Computed values

monoclinic FePdSb4 (space group P2_1/c), (010) surface plane, d_slab = 12.7 Å by r²SCAN+rVV10 (remark: doubtful: the cells may differ in a second way, such as a distortion that only some of them made, so their differences needn't come from the stated change) => work function Φ 4.4 eV
orthorhombic Ca6PdAu5 (space group Cmmm), (010) surface plane, d_slab = 15.1 Å by TM => work function Φ 3.0 eV
tetragonal Fr2WOCl5 (space group I4mm), (100) surface plane, d_slab = 3.6 Å by HSE06 hybrid DFT => work function Φ 4.4 eV
hexagonal ScAgGe (space group P-6m2), (11-20) surface plane, d_slab = 4.3 Å by HSE06 hybrid DFT => work function Φ 4.1 eV
VMoAs4 (space group Cm), (010) surface, 6.5 Å film by BEEF-vdW => work function Φ 4.9 eV
BaFe2H6 (space group P6/mmm), (10-11) surface, 6.2 Å film by HISS (remark: doubtful: this k-mesh is coarse for a metal) => work function Φ 3.2 eV
GaGe2Bi (space group I-42d), (110) surface, 8.5 Å film by HSE06 hybrid DFT => work function Φ 4.2 eV
monoclinic PdAuAg (space group C2), (100) surface plane, d_slab = 4.6 Å by r2SCAN meta-GGA (remark: doubtful) => work function Φ 5.1 eV
orthorhombic MoPt2 (space group Immm), (110) surface plane, d_slab = 13.5 Å by HSE06 hybrid DFT => work function Φ 5.3 eV
HfTa5Mo4 (space group P4/mmm), (110) surface, 4.5 Å film by DFT (PBEsol) => work function Φ 4.5 eV
tetragonal Co2PtNi (space group I4/mmm), (100) surface plane, d_slab = 3.6 Å by DFT (PBEsol) => work function Φ 5.1 eV
Au3In3Sn2, thin (110)-oriented layer, approximately 10 Å in thickness, {110}-oriented with respect to the parent tetragonal axes by OFR2 => work function Φ 4.3 eV
orthorhombic Ti2ZnN (space group Cmcm), (001) surface plane, d_slab = 4.1 Å by MS-B86bl => work function Φ 3.5 eV
rhombohedral MgTiN2 (space group R-3m), (10-10) surface plane, d_slab = 4.3 Å by DFT (PBEsol) => work function Φ 3.9 eV
tetragonal SrMnSb2 (space group P4/nmm), (100) surface plane, d_slab = 6.5 Å by r2SCAN meta-GGA (remark: not the ground state) => work function Φ 3.5 eV
ordered Sn0.75Ge0.25SSe, Cl_S defect (site 3 of 4) in a sheet, 1/12 substitution by DFT (PBEsol) (remark: doubtful) => work function Φ 5.3 eV